rev-vdW-DF2 gives solid In(iPr-guan)2(NMe2) (molecular crystal, P21/c symmetry, primitive-cell Z = 4, hypothetical structure with the Ga analogue as template) a ρ of 1.278 g/cc and a cell edge length parallel to the unique axis of 16.357 Å.

rev-vdW-DF2 gives solid Zn(tmeda)(C3H9SeSi)2 (C3H9SeSi has SMILES C[Si](C)(C)[Se-]) (molecular crystal, space group P21/c, 4 formula units per primitive cell, an ordered model of a disordered crystal) a ρ of 1.478 g/cc and a cell edge length parallel to the unique axis of 14.233 Å.

r2SCAN+rVV10 gives polar orthorhombic (Pca21) HfO2 with Y on 3.12% of the cation sites, Gd on 3.12% of the cation sites and compensating vacancies on 1.56% of the O sites (stress-free, one quasi-random Hf30YGdO63 cell) a mass density of 10.236 g/cc and an effective polar phonon frequency ω_eff of 304 cm-1.

r2SCAN+rVV10 predicts that monoclinic HfO₂ (P21/c) with uncompensated O vacancies on 3.12% of O sites (constrained to polar-phase (001) (ε_biaxial = +2%), own most stable orientation, Hf₃₂O₆₂ per cell) has a mass density of 10.127 g/cc and an effective polar phonon frequency ω_eff of 350 cm-1.

GGA-PBEsol predicts that W₈₀O₂₀ (amorphous) (melted and then quenched) (remark: a learned potential made the glass) has a mass density of 17.2 g/cc.

r2SCAN+rVV10 predicts that tetragonal (P42/nmc) ZrO2 with Ga on 3.12% of the cation sites and Nb on 3.12% of the cation sites (stress-free, one quasi-random Zr30GaNbO64 cell) has a mass density of 6.078 g/cc and an effective polar phonon frequency ω_eff of 205 cm-1.

r2SCAN+rVV10 gives Ga- and Ta-codoped o-Hf₀.₅Zr₀.₅O₂ (Pca2₁), Ga at 6.25% and Ta at 6.25% of the cation sublattice (fully relaxed Hf₁₄Zr₁₄Ga₂Ta₂O₆₄ supercell, one special quasi-random structure) a mass density of 8.288 g/cc and an effective polar phonon frequency ω_eff of 303 cm-1.

r2SCAN+rVV10 gives wurtzite-type AlN with lithium substituted on 16.7% and vanadium on 16.7% of the cation sites (fully relaxed Al₃₂Li₈V₈N₄₈ supercell, one special quasi-random structure) (remark: only r2SCAN+rVV10 found the lowest electronic state) a mass density of 3.257 g/cc.